DFT results

strontium bismuth antimonide Sr4Bi2Sb (I-42d)
functional: r²SCAN
a-axis lattice constant: 10.09 Å
lattice constant c: 10.15 Å